First-principles data

crystal	symmetry	method	B0 [GPa]
Ag4(SO4)Se	P213	r²SCAN	51
Ti3ON3	I-43m	r²SCAN	176
Ta4Ru	R-3m	r²SCAN	231
Mg6Ge2Si	Immm	r²SCAN	57
Rb3Li2Sn9	Immm	r²SCAN	27
Ba3Bi4O12	Im-3m	r²SCAN	122
Nb3AlC2	P6_3/mmc	GGA-PBEsol	215
KCuZrS3	Cmcm	r²SCAN	44